F_N–Li_Ga in GaN was studied in DFT-HSE06, where its charge-state transition level (0/1+) referenced to the VBM equals 0.31 eV and its donor ionization energy (0/1+) equals 2.88 eV.
triclinic BiO4Pd2(001) (P-1) (top layer BiO, then O) was studied in DFT-r2SCAN, where its WF equals 5.43 eV.